ωB97M-V//ωB97X-D3(BJ) predicts that gaseous W(tBu)F4 (name: (tert-butyl)tetrafluorotungsten) (remark: not checked against measurements) has an adiabatic ionization energy of 7.96 eV.

B2GP-PLYP-D3(BJ)//ωB97X-D3(BJ) predicts that gaseous RuO2I2 (name: diiododioxoruthenium) (remark: not checked against measurements) has an adiabatic ionization energy (the cation is rearranged) of 9.20 eV and an adiabatic electron affinity of 2.73 eV.

r2SCAN-D4//ωB97X-D3(BJ) predicts that gaseous GaFI2 (name: fluorodiiodogallium) (remark: not checked against measurements) has an adiabatic ionization energy of 9.71 eV and an adiabatic electron affinity of 2.14 eV.

PBE0-D3(BJ)//ωB97X-D3(BJ) gives gaseous ZrCl2I (name: dichloroiodozirconium) (remark: not checked against measurements) an adiabatic ionization energy of 7.64 eV.

B2GP-PLYP-D3(BJ)//ωB97X-D3(BJ) predicts that gaseous RuCpEt(CO)2 (name: dicarbonyl(cyclopentadienyl)(ethyl)ruthenium) (remark: not checked against measurements) has an adiabatic ionization energy of 7.80 eV, an adiabatic electron affinity of 0.12 eV and an anion vertical detachment energy of 0.97 eV.

B2GP-PLYP-D3(BJ)//ωB97X-D3(BJ) predicts that gaseous RhH2F (name: fluorodihydridorhodium) (remark: not checked against measurements; a species has a lower, rearranged form; a ground state's spin is unsure) has an adiabatic ionization energy (the cation is rearranged) of 9.38 eV.

r2SCAN-D4//ωB97X-D3(BJ) predicts that gaseous (CF3CO)2O (name: trifluoroacetic anhydride) has an adiabatic ionization energy of 10.63 eV.

B2GP-PLYP-D3(BJ)//ωB97X-D3(BJ) predicts that gaseous ZnF2 (name: zinc difluoride) (remark: not checked against measurements) has an adiabatic ionization energy of 13.71 eV, a vertical electron affinity of 0.30 eV, an adiabatic electron affinity of 0.90 eV and an anion vertical detachment energy of 2.14 eV.

PBE0-D3(BJ)//ωB97X-D3(BJ) gives gaseous BMe2 (name: dimethylboron) an adiabatic ionization energy of 6.08 eV.

r2SCAN-D4//ωB97X-D3(BJ) gives gaseous CoCl2(SMe2) (name: dichloro(dimethyl sulfide)cobalt) (remark: not checked against measurements; a ground state's spin is unsure) an adiabatic ionization energy of 8.26 eV.

PBE0-D3(BJ)//ωB97X-D3(BJ) gives gaseous OBr2 (name: oxygen dibromide) an adiabatic ionization energy of 9.92 eV.

ωB97M-V//ωB97X-D3(BJ) gives gaseous MoCl4(OEt) (name: tetrachloro(ethoxo)molybdenum) (remark: not checked against measurements; far from the other functionals; the ion is at best metastable) an adiabatic ionization energy of 8.79 eV.

CCSD(T)//ωB97X-D3(BJ) predicts that gaseous Si(SiH3) (name: (silyl)silicon) has an adiabatic ionization energy of 7.65 eV.

CCSD(T)//ωB97X-D3(BJ) gives gaseous H2O (name: water) (remark: not checked against measurements) an adiabatic ionization energy of 12.54 eV.

ωB97M-V//ωB97X-D3(BJ) predicts that gaseous SiFCl2 (name: dichlorofluorosilyl radical) has an adiabatic ionization energy of 8.04 eV and an adiabatic electron affinity of 2.92 eV.

B2GP-PLYP-D3(BJ)//ωB97X-D3(BJ) gives gaseous CFI2 (name: fluorodiiodomethyl radical) an adiabatic ionization energy of 7.60 eV.